Calculations on a (10-11) slab of mu-phase Ni6Ta7 (12.5 Å thick layer) with DFT-HSE06 yield a computed bandgap of 0.00 eV.